r²SCAN ΔSCF on r²SCAN+rVV10 geometries gives a Si atom (bonded to 3 H and N) of intact adsorbed SiH3(NEt2) on bare Si(100), with buckled dimers (p(2×2)) (coverage 0.85 per nm²) (remark: its lab check passed, but had no case like this; at best metastable, as a reacted form is lower) a Si 2p3/2 BE (vs. E_vac of the adsorbate-free surface, one-point calibration to experiment) of 106.21 eV, a Si 2p3/2 binding energy shift relative to the substrate peak of 1.96 eV, an initial-state term of ΔEB(Si 2p3/2) relative to the substrate line of 0.95 eV and a relaxation contribution to the Si 2p3/2 chemical shift with respect to the substrate peak of 1.01 eV. HSE06 ΔSCF on r²SCAN+rVV10 geometries predicts that a surface Si atom (bonded to 3 O, and to Br of the adsorbate; 1.1 Å below the adsorbate-free surface's top heavy atom) beside reacted HfBr4 (split into Br3Hf (on O and Si) and Br (on Si)) on dried amorphous SiO2, with strained, exposed Si and 1.4 free OH per nm² (coverage 0.69 per nm²) (remark: its lab check passed, but had no case like this; one small patch, and a learned potential made the glass; the surface is metastable, as it has a lower form; other products may be lower) has a Si 2p3/2 BE (vs. E_vac of the adsorbate-free surface, one-point calibration to experiment) of 108.51 eV and a Si 2p3/2 binding energy shift relative to the substrate peak of -0.34 eV.